Calculated properties

Ti<sub>6</sub>MoCo<sub>5</sub> in Cmmm, (010)-oriented surface, thickness t = 12.5 Å by r2SCAN+rVV10 => γ<sub>surf</sub> 2.38 J m⁻²
PdAgSn<sub>2</sub> in P-3m1, (10-10)-oriented surface, thickness t = 10.8 Å by mBEEF (remark: doubtful: it includes the strain energy of another functional's geometry) => γ<sub>surf</sub> 0.77 J m⁻²
Pd<sub>6</sub>Sb<sub>2</sub>P in P-62m, (10-10)-oriented surface, thickness t = 6.0 Å by DFT-r2SCAN => γ<sub>surf</sub> 0.82 J m⁻²
B<sub>2</sub>NP in Pmc2<sub>1</sub>, (110)-oriented surface, thickness t = 7.5 Å by DFT-r2SCAN => γ<sub>surf</sub> 0.47 J m⁻²
V2CSn MAX phase in P63/mmc, (11-20) surface, 4.6 Å film by PET-MAD-S 1.6 (machine-learned potential) => γ<sub>surf</sub> 2.21 J m⁻²
FeCo<sub>4</sub> in I4/m, (110)-oriented surface, thickness t = 4.4 Å by EAM (force field) => γ<sub>surf</sub> 2.26 J m⁻²
La<sub>3</sub>Ni<sub>2</sub>Si<sub>3</sub> in Cmcm, (010)-oriented surface, thickness t = 10.9 Å by DFT (LDA) (remark: doubtful: it includes the strain energy of another functional's geometry) => γ<sub>surf</sub> 1.04 J m⁻²
WNi<sub>2</sub> in P6/mmm, (10-10)-oriented surface, thickness t = 10.5 Å by DFT-r2SCAN => γ<sub>surf</sub> 2.94 J m⁻²
CoAg<sub>2</sub>Cu<sub>3</sub> in P-3m1, (10-10)-oriented surface, thickness t = 9.2 Å by MACE-MPA-0 (machine-learned potential) => γ<sub>surf</sub> 0.87 J m⁻²
LaAs<sub>2</sub> in P2<sub>1</sub>/c, (010)-oriented surface, thickness t = 3.4 Å by DFT-r2SCAN => γ<sub>surf</sub> 0.77 J m⁻²
Cs<sub>2</sub>ZnSi in Cmcm, (010)-oriented surface, thickness t = 11.6 Å by DFT-PBEsol => γ<sub>surf</sub> 0.39 J m⁻²
SrMg<sub>4</sub>Ag<sub>2</sub> in P4<sub>2</sub>/mnm, (001)-oriented surface, thickness t = 9.1 Å by HSE12s (remark: doubtful: it includes the strain energy of another functional's geometry) => γ<sub>surf</sub> 0.75 J m⁻²